Simulation summary

When Rh3Se4 [P-1, No. 2] is calculated with DFT (r2SCAN), the elastic constant C24 is 24.0 GPa, the elastic constant C25 is 4.2 GPa, the elastic constant C26 is 5.0 GPa, the elastic constant C34 is 2.0 GPa, the elastic constant C35 is -21.7 GPa and the elastic constant C36 is 5.2 GPa. When Sc3BO6 [Cmc21] is calculated with DFT (r2SCAN), the elastic constant C44 is 72.7 GPa, the elastic constant C55 is 79.8 GPa and the elastic constant C66 is 50.4 GPa. When ZrFe2CP [Cmcm, No. 63] is calculated with DFT (r2SCAN), the elastic constant C11 is 296 GPa, the elastic constant C12 is 150 GPa, the elastic constant C13 is 125 GPa, the elastic constant C22 is 220 GPa, the elastic constant C23 is 84.0 GPa and the elastic constant C33 is 316 GPa. We ran r2SCAN+rVV10 on Sr3Al2P4 [Pnnm, No. 58] and found that its elastic constant C11 is 58.2 GPa, its elastic constant C12 is 40.0 GPa, its elastic constant C13 is 32.5 GPa, its elastic constant C22 is 117 GPa, its elastic constant C23 is 36.2 GPa and its elastic constant C33 is 123 GPa. We ran r2SCAN+rVV10 on Nb3Te4S2 [C2/m, No. 12] and found that its elastic constant C11 is 42.2 GPa, its elastic constant C12 is 20.8 GPa, its elastic constant C13 is 19.4 GPa, its elastic constant C22 is 97.6 GPa, its elastic constant C23 is 22.3 GPa and its elastic constant C33 is 115 GPa. When SrAg2AuIn [Imm2, No. 44] is calculated with DFT (r2SCAN), the elastic constant C11 is 68.8 GPa, the elastic constant C12 is 53.3 GPa, the elastic constant C13 is 55.8 GPa, the elastic constant C22 is 73.2 GPa, the elastic constant C23 is 57.9 GPa and the elastic constant C33 is 99.1 GPa. When Mg5Ag2 [Ibam, No. 72] is calculated with DFT (r2SCAN), the elastic constant C11 is 85.1 GPa, the elastic constant C12 is 47.1 GPa, the elastic constant C13 is 37.5 GPa, the elastic constant C22 is 81.0 GPa, the elastic constant C23 is 27.8 GPa and the elastic constant C33 is 88.0 GPa. When Na2AlSi3O8(OH) [P-1, No. 2] is calculated with DFT (r2SCAN), the elastic constant C24 is 5.3 GPa, the elastic constant C25 is -4.2 GPa, the elastic constant C26 is 5.5 GPa, the elastic constant C34 is 6.1 GPa, the elastic constant C35 is -1.3 GPa and the elastic constant C36 is -5.7 GPa.